* a-SiO2 with an OH site density of 4.1 sites/nm², reaction O-H* + RuCp2 → O-Ru(C5H5)* + CpH (RuCp2 = bis(cyclopentadienyl)ruthenium) at a full inhibitor layer of butylphosphonic acid (bound by BuPO3H2 + OH* → PC4H10O3* + H2O; 3.4 per nm²), less one molecule per cell,, lateral cell area 1.45 nm², under 10 Pa of gas: transition-state theory on ωB97M-V//r2SCAN+rVV10 (remark: not checked against measurements; an unconfirmed saddle; one patch of a glass that a learned potential made; the separated products may be too high; the slab has a lower form; with estimated vibrations) log10 of net reaction events per site per second at 150 °C, disregarding competing reactions -18.7, log10 of net reaction events per site per second at 250 °C, disregarding competing reactions -15.2, log10 of net reaction events per site per second at 350 °C, disregarding competing reactions -12.8